Computed values

Ti2Nb2Ge3 (R-3m) by WC (remark: doubtful: the average over energy may be far from the value at the Fermi level itself, and can even change the other way) => electronic DOS in a window of about ±0.2 eV centered on the Fermi energy 0.411 states/eV per atom
HfPdNiGa (F-43m, cubic) by DFT-PBEsol => electronic DOS in a window of about ±0.2 eV centered on the Fermi energy 0.641 states/eV per atom, mean magnitude of the group velocity on the Fermi surface 3.995 10⁵ m/s
Y4Pt3Ga (Pmm2), -1% biaxial strain in the (001) plane by r2SCAN+SOC => electronic DOS in a window of about ±0.2 eV centered on the Fermi energy 0.665 states/eV per atom
BaAu2AlSn (P4/nmm), at 2 GPa by rSCAN => electronic DOS in a window of about ±0.2 eV centered on the Fermi energy 0.515 states/eV per atom